Calculated properties

When epsilon-AuSn₂ (structure optimized with r2SCAN, axes chosen so that c > b > a) is calculated with r²SCAN + SOC, the Sharvin conductance per unit area through the (001) plane is 0.208 ×10¹⁵ S/m², the Sharvin conductance per unit area through the (100) plane is 0.267 ×10¹⁵ S/m², the Sharvin conductance per unit area through the (010) plane is 0.261 ×10¹⁵ S/m², the Sharvin conductance per unit area through the (110) plane is 0.269 ×10¹⁵ S/m², the Sharvin conductance per unit area through the (101) plane is 0.260 ×10¹⁵ S/m² and the Sharvin conductance per unit area through the (011) plane is 0.250 ×10¹⁵ S/m². We ran LAK on Mg2Ir5AlB2 (P4/mbm) (r2SCAN structure) and found that its Sharvin conductance per unit area through the (001) plane is 0.633 ×10¹⁵ S/m², its Sharvin conductance per unit area through the (100) plane is 0.360 ×10¹⁵ S/m², its Sharvin conductance per unit area through the (110) plane is 0.348 ×10¹⁵ S/m², its Sharvin conductance per unit area through the (101) plane is 0.617 ×10¹⁵ S/m² and its Sharvin conductance per unit area through the (111) plane is 0.606 ×10¹⁵ S/m². When orthorhombic La₂Ir₃Ge₅ (Ibam, orthorhombic) (crystal structure from r2SCAN, cell edges c, a, b in order of increasing length) is calculated with r²SCAN, the Sharvin conductance per unit area through the (111) plane is 0.234 ×10¹⁵ S/m². When tetragonal Pd₃As (I4̄, tetragonal) (at the r2SCAN equilibrium geometry) is calculated with HSE, the Sharvin conductance per unit area through the (001) plane is 0.394 ×10¹⁵ S/m², the Sharvin conductance per unit area through the (100) plane is 0.257 ×10¹⁵ S/m², the Sharvin conductance per unit area through the (110) plane is 0.262 ×10¹⁵ S/m², the Sharvin conductance per unit area through the (101) plane is 0.376 ×10¹⁵ S/m² and the Sharvin conductance per unit area through the (111) plane is 0.363 ×10¹⁵ S/m². When KCu2Se2 (I4/mmm) (r2SCAN structure) is calculated with r²SCAN + SOC, the Sharvin conductance per unit area through the (001) plane is 0.113 ×10¹⁵ S/m², the Sharvin conductance per unit area through the (100) plane is 0.374 ×10¹⁵ S/m², the Sharvin conductance per unit area through the (110) plane is 0.370 ×10¹⁵ S/m², the Sharvin conductance per unit area through the (101) plane is 0.364 ×10¹⁵ S/m² and the Sharvin conductance per unit area through the (111) plane is 0.364 ×10¹⁵ S/m². We ran LAK on orthorhombic NbNiAs (Pnma, orthorhombic) (relaxed using the r2SCAN functional, b the shortest axis and c the longest) and found that its Sharvin conductance per unit area through the (001) plane is 0.157 ×10¹⁵ S/m², its Sharvin conductance per unit area through the (100) plane is 0.150 ×10¹⁵ S/m², its Sharvin conductance per unit area through the (010) plane is 0.149 ×10¹⁵ S/m², its Sharvin conductance per unit area through the (110) plane is 0.151 ×10¹⁵ S/m², its Sharvin conductance per unit area through the (101) plane is 0.160 ×10¹⁵ S/m² and its Sharvin conductance per unit area through the (011) plane is 0.151 ×10¹⁵ S/m². When breithauptite (NiSb) (P6₃/mmc, hexagonal) is calculated with RPBE (remark: not checked against measurements), the Sharvin conductance per unit area through the (0001) plane is 0.795 ×10¹⁵ S/m², the Sharvin conductance per unit area through the (101̄0) plane is 0.785 ×10¹⁵ S/m², the Sharvin conductance per unit area through the (112̄0) plane is 0.794 ×10¹⁵ S/m², the Sharvin conductance per unit area through the (101̄1) plane is 0.766 ×10¹⁵ S/m² and the ⟨G/A⟩ in the ballistic limit, averaged over all plane normals is 0.771 ×10¹⁵ S/m². When orthorhombic AuGa (Pnma, orthorhombic) (relaxed using the r2SCAN functional, b the shortest axis and c the longest) is calculated with HSE, the Sharvin conductance per unit area through the (001) plane is 0.426 ×10¹⁵ S/m², the Sharvin conductance per unit area through the (100) plane is 0.667 ×10¹⁵ S/m², the Sharvin conductance per unit area through the (010) plane is 0.499 ×10¹⁵ S/m², the Sharvin conductance per unit area through the (110) plane is 0.575 ×10¹⁵ S/m², the Sharvin conductance per unit area through the (101) plane is 0.595 ×10¹⁵ S/m² and the Sharvin conductance per unit area through the (011) plane is 0.504 ×10¹⁵ S/m². We ran LAK on orthorhombic SrAu₃In₃ (Pmmn, orthorhombic) (structure optimized with r2SCAN, axes chosen so that c > b > a) and found that its Sharvin conductance per unit area through the (001) plane is 0.331 ×10¹⁵ S/m², its Sharvin conductance per unit area through the (100) plane is 0.482 ×10¹⁵ S/m², its Sharvin conductance per unit area through the (010) plane is 0.402 ×10¹⁵ S/m², its Sharvin conductance per unit area through the (110) plane is 0.461 ×10¹⁵ S/m², its Sharvin conductance per unit area through the (101) plane is 0.456 ×10¹⁵ S/m² and its Sharvin conductance per unit area through the (011) plane is 0.376 ×10¹⁵ S/m². When tetragonal Sc₂RuIn (P4/mmm, tetragonal) is calculated with GGA-PBEsol (remark: not checked against measurements), the Sharvin conductance per unit area through the (001) plane is 0.501 ×10¹⁵ S/m², the Sharvin conductance per unit area through the (100) plane is 0.334 ×10¹⁵ S/m², the Sharvin conductance per unit area through the (110) plane is 0.379 ×10¹⁵ S/m², the Sharvin conductance per unit area through the (101) plane is 0.409 ×10¹⁵ S/m², the Sharvin conductance per unit area through the (111) plane is 0.417 ×10¹⁵ S/m² and the ⟨G/A⟩ in the ballistic limit, averaged over all plane normals is 0.444 ×10¹⁵ S/m². When cubic Li₂AuGa (F4̄3m, cubic) is calculated with r²SCAN (remark: not checked against measurements), the Sharvin conductance per unit area through the (001) plane is 0.848 ×10¹⁵ S/m², the Sharvin conductance per unit area through the (110) plane is 0.824 ×10¹⁵ S/m², the Sharvin conductance per unit area through the (111) plane is 0.839 ×10¹⁵ S/m² and the ⟨G/A⟩ in the ballistic limit, averaged over all plane normals is 0.836 ×10¹⁵ S/m². When orthorhombic Re₃B (Cmcm, orthorhombic) is calculated with TASK (remark: not checked against measurements; the lattice has imaginary phonons at 295 K in one or more functionals), the Sharvin conductance per unit area through the (111) plane is 0.907 ×10¹⁵ S/m² and the ⟨G/A⟩ in the ballistic limit, averaged over all plane normals is 0.799 ×10¹⁵ S/m². We ran GGA-PBEsol on hexagonal ZrPtGa (P6̄2c, hexagonal) (at the r2SCAN equilibrium geometry) and found that its Sharvin conductance per unit area through the (0001) plane is 0.339 ×10¹⁵ S/m², its Sharvin conductance per unit area through the (101̄0) plane is 0.122 ×10¹⁵ S/m², its Sharvin conductance per unit area through the (112̄0) plane is 0.126 ×10¹⁵ S/m² and its Sharvin conductance per unit area through the (101̄1) plane is 0.234 ×10¹⁵ S/m². We ran r²SCAN + SOC on hexagonal La₂Ni₂I (P6̄m2, hexagonal) (at the r2SCAN equilibrium geometry) (remark: without dispersion, so weakly bound layers or chains may lie too far apart) and found that its Sharvin conductance per unit area through the (0001) plane is 0.155 ×10¹⁵ S/m², its Sharvin conductance per unit area through the (101̄0) plane is 0.370 ×10¹⁵ S/m², its Sharvin conductance per unit area through the (112̄0) plane is 0.361 ×10¹⁵ S/m² and its Sharvin conductance per unit area through the (101̄1) plane is 0.355 ×10¹⁵ S/m². When half-Heusler MgNiSb is calculated with GGA-PBEsol (remark: not checked against measurements), the Sharvin conductance per unit area through the (001) plane is 0.725 ×10¹⁵ S/m², the Sharvin conductance per unit area through the (110) plane is 0.708 ×10¹⁵ S/m², the Sharvin conductance per unit area through the (111) plane is 0.747 ×10¹⁵ S/m² and the ⟨G/A⟩ in the ballistic limit, averaged over all plane normals is 0.728 ×10¹⁵ S/m². We ran GGA-PBEsol on cubic ZrNiBi (F4̄3m, cubic) (at the r2SCAN equilibrium geometry) and found that its Sharvin conductance per unit area through the (001) plane is 0.515 ×10¹⁵ S/m², its Sharvin conductance per unit area through the (110) plane is 0.579 ×10¹⁵ S/m² and its Sharvin conductance per unit area through the (111) plane is 0.609 ×10¹⁵ S/m². When C15 LuNi₂ (at the r2SCAN equilibrium geometry) is calculated with r²SCAN + SOC, the Sharvin conductance per unit area through the (001) plane is 0.461 ×10¹⁵ S/m², the Sharvin conductance per unit area through the (110) plane is 0.482 ×10¹⁵ S/m² and the Sharvin conductance per unit area through the (111) plane is 0.492 ×10¹⁵ S/m². When Heusler Cu₂TiAl is calculated with r²SCAN (remark: not checked against measurements), the Sharvin conductance per unit area through the (001) plane is 0.604 ×10¹⁵ S/m², the Sharvin conductance per unit area through the (110) plane is 0.645 ×10¹⁵ S/m², the Sharvin conductance per unit area through the (111) plane is 0.690 ×10¹⁵ S/m² and the ⟨G/A⟩ in the ballistic limit, averaged over all plane normals is 0.653 ×10¹⁵ S/m². We ran GGA-PBEsol on orthorhombic CuS₂ (Pnnm, orthorhombic) (crystal structure from r2SCAN, cell edges c, a, b in order of increasing length) and found that its Sharvin conductance per unit area through the (001) plane is 0.589 ×10¹⁵ S/m², its Sharvin conductance per unit area through the (100) plane is 0.710 ×10¹⁵ S/m², its Sharvin conductance per unit area through the (010) plane is 0.492 ×10¹⁵ S/m², its Sharvin conductance per unit area through the (110) plane is 0.665 ×10¹⁵ S/m², its Sharvin conductance per unit area through the (101) plane is 0.618 ×10¹⁵ S/m² and its Sharvin conductance per unit area through the (011) plane is 0.589 ×10¹⁵ S/m². We ran HSE on orthorhombic LuAlSi (Cmcm, orthorhombic) (DFT-r2SCAN optimised structure, a0 < c0 < b0) and found that its Sharvin conductance per unit area through the (001) plane is 0.363 ×10¹⁵ S/m², its Sharvin conductance per unit area through the (100) plane is 0.527 ×10¹⁵ S/m², its Sharvin conductance per unit area through the (010) plane is 0.289 ×10¹⁵ S/m², its Sharvin conductance per unit area through the (110) plane is 0.501 ×10¹⁵ S/m², its Sharvin conductance per unit area through the (101) plane is 0.471 ×10¹⁵ S/m² and its Sharvin conductance per unit area through the (011) plane is 0.358 ×10¹⁵ S/m². When Nb₂CS MAX phase (at the r2SCAN equilibrium geometry) is calculated with r²SCAN + SOC, the Sharvin conductance per unit area through the (0001) plane is 0.336 ×10¹⁵ S/m², the Sharvin conductance per unit area through the (101̄0) plane is 0.741 ×10¹⁵ S/m², the Sharvin conductance per unit area through the (112̄0) plane is 0.731 ×10¹⁵ S/m² and the Sharvin conductance per unit area through the (101̄1) plane is 0.729 ×10¹⁵ S/m². We ran HSE on orthorhombic NbNiAs₂ (Pnma, orthorhombic) (relaxed using the r2SCAN functional, b the shortest axis and c the longest) and found that its Sharvin conductance per unit area through the (111) plane is 0.302 ×10¹⁵ S/m². When trigonal HfCu₂P₂ (P3̄m1, trigonal) (at the r2SCAN equilibrium geometry) is calculated with LAK, the Sharvin conductance per unit area through the (0001) plane is 0.167 ×10¹⁵ S/m², the Sharvin conductance per unit area through the (101̄0) plane is 0.131 ×10¹⁵ S/m², the Sharvin conductance per unit area through the (112̄0) plane is 0.127 ×10¹⁵ S/m² and the Sharvin conductance per unit area through the (101̄1) plane is 0.138 ×10¹⁵ S/m². When tetragonal Li₂Sr₃ (P4₂/mnm, tetragonal) (at the r2SCAN equilibrium geometry) is calculated with LAK (remark: the structure isn't fully relaxed), the Sharvin conductance per unit area through the (001) plane is 0.224 ×10¹⁵ S/m², the Sharvin conductance per unit area through the (100) plane is 0.217 ×10¹⁵ S/m², the Sharvin conductance per unit area through the (110) plane is 0.204 ×10¹⁵ S/m², the Sharvin conductance per unit area through the (101) plane is 0.232 ×10¹⁵ S/m² and the Sharvin conductance per unit area through the (111) plane is 0.224 ×10¹⁵ S/m². When orthorhombic YWC₂ (Pnma, orthorhombic) (relaxed using the r2SCAN functional, b the shortest axis and c the longest) is calculated with r²SCAN, the Sharvin conductance per unit area through the (001) plane is 0.361 ×10¹⁵ S/m², the Sharvin conductance per unit area through the (100) plane is 0.252 ×10¹⁵ S/m², the Sharvin conductance per unit area through the (010) plane is 0.405 ×10¹⁵ S/m², the Sharvin conductance per unit area through the (110) plane is 0.376 ×10¹⁵ S/m², the Sharvin conductance per unit area through the (101) plane is 0.294 ×10¹⁵ S/m² and the Sharvin conductance per unit area through the (011) plane is 0.398 ×10¹⁵ S/m². When Mg2Ir5GeB2 (P4/mbm) (r2SCAN structure) is calculated with GGA-PBEsol, the Sharvin conductance per unit area through the (001) plane is 0.370 ×10¹⁵ S/m², the Sharvin conductance per unit area through the (100) plane is 0.223 ×10¹⁵ S/m², the Sharvin conductance per unit area through the (110) plane is 0.212 ×10¹⁵ S/m², the Sharvin conductance per unit area through the (101) plane is 0.360 ×10¹⁵ S/m² and the Sharvin conductance per unit area through the (111) plane is 0.352 ×10¹⁵ S/m². We ran HSE on cubic Laves phase ScIr₂ (at the r2SCAN equilibrium geometry) (remark: the lattice has imaginary phonons at 295 K in one or more functionals) and found that its Sharvin conductance per unit area through the (001) plane is 0.389 ×10¹⁵ S/m², its Sharvin conductance per unit area through the (110) plane is 0.371 ×10¹⁵ S/m² and its Sharvin conductance per unit area through the (111) plane is 0.370 ×10¹⁵ S/m². When orthorhombic La₃Os (Pnma, orthorhombic) (crystal structure from r2SCAN, cell edges c, a, b in order of increasing length) is calculated with GGA-PBEsol, the Sharvin conductance per unit area through the (001) plane is 0.233 ×10¹⁵ S/m², the Sharvin conductance per unit area through the (100) plane is 0.224 ×10¹⁵ S/m², the Sharvin conductance per unit area through the (010) plane is 0.258 ×10¹⁵ S/m², the Sharvin conductance per unit area through the (110) plane is 0.243 ×10¹⁵ S/m², the Sharvin conductance per unit area through the (101) plane is 0.242 ×10¹⁵ S/m² and the Sharvin conductance per unit area through the (011) plane is 0.252 ×10¹⁵ S/m². When ScRe2 (P63/mmc) (r2SCAN structure) is calculated with LAK, the Sharvin conductance per unit area through the (0001) plane is 0.635 ×10¹⁵ S/m², the Sharvin conductance per unit area through the (101̄0) plane is 0.502 ×10¹⁵ S/m², the Sharvin conductance per unit area through the (112̄0) plane is 0.510 ×10¹⁵ S/m² and the Sharvin conductance per unit area through the (101̄1) plane is 0.567 ×10¹⁵ S/m². We ran GGA-PBEsol on tetragonal Pd₅HgSe (P4/mmm, tetragonal) (at the r2SCAN equilibrium geometry) and found that its Sharvin conductance per unit area through the (001) plane is 0.280 ×10¹⁵ S/m², its Sharvin conductance per unit area through the (100) plane is 0.260 ×10¹⁵ S/m², its Sharvin conductance per unit area through the (110) plane is 0.275 ×10¹⁵ S/m², its Sharvin conductance per unit area through the (101) plane is 0.276 ×10¹⁵ S/m² and its Sharvin conductance per unit area through the (111) plane is 0.275 ×10¹⁵ S/m². When Mg3In (P63/mmc) (r2SCAN structure) is calculated with r²SCAN + SOC, the Sharvin conductance per unit area through the (0001) plane is 0.706 ×10¹⁵ S/m², the Sharvin conductance per unit area through the (101̄0) plane is 0.677 ×10¹⁵ S/m², the Sharvin conductance per unit area through the (112̄0) plane is 0.696 ×10¹⁵ S/m² and the Sharvin conductance per unit area through the (101̄1) plane is 0.714 ×10¹⁵ S/m². When cubic CaTl₃ (Pm3̄m, cubic) (at the r2SCAN equilibrium geometry) is calculated with r²SCAN, the Sharvin conductance per unit area through the (001) plane is 0.714 ×10¹⁵ S/m², the Sharvin conductance per unit area through the (110) plane is 0.750 ×10¹⁵ S/m² and the Sharvin conductance per unit area through the (111) plane is 0.746 ×10¹⁵ S/m².